{"formula": "*BBB → *B2 + *B on NiSi2(111) (Si-terminated)", "xc": "r²SCAN+rVV10//rev-vdW-DF2", "remark": "not checked against measurements; the surface itself rearranges", "energy change of the surface reaction, each species adsorbed on its own [eV]": 1.15}
{"formula": "adsorbate-free W (110) facet", "case": "Si atom (in H7NSi3; bonded to 2 H and N, and to 2 W of the surface; Si-N 1.82 Å, Si-surface W 2.53 to 2.65 Å) of reacted trisilylamine (split into H8NSi3 (on W) and H (on W)), surface coverage 0.88 nm⁻²", "xc": "r²SCAN+rVV10", "remark": "other products may be lower", "shortest Si-H bond distance [Å]": 1.48, "largest bond length d(Si–H) [Å]": 1.71, "Δz above the uppermost heavy atom of the adsorbate-free surface [Å]": 2.1}